Computed values

Sc2WRh9 (P4/mmm), Mo substituting for W, 1 in 4; rMS-RPBEl (remark: doubtful: it includes the strain energy of another functional's geometry); energy of substitution: 0.18 eV
CaAu₂Al (No. 194), substitutional Hf impurity at the Ca site, 1/8 substitution; r2SCAN; energy of substitution: 0.91 eV
Co₈PdS₈ (No. 139), substitutional Ni impurity at the Co site, 1/16 substitution; PBEsol; energy of substitution: 0.22 eV
Fe2CoAl4 (I4/mmm), In substituting for Al, 1 in 16; PBEsol; energy of substitution: 1.40 eV
ZrTiMo2Si4 (Pmm2), Hf substituting for Zr, 1 in 4; HSE06 (remark: doubtful: it includes the strain energy of another functional's geometry); energy of substitution: 0.00 eV
InSn₃ (No. 139), substitutional Ag impurity at the In site, 1/9 substitution; r2SCAN; energy of substitution: 0.24 eV
SrMgNiGa (No. 160), substitutional Zr impurity at the Sr site, 1/8 substitution; r2SCAN; energy of substitution: 0.67 eV
YAuAl (No. 62), substitutional Ga impurity at the Au site, 1/8 substitution; r2SCAN; energy of substitution: 0.65 eV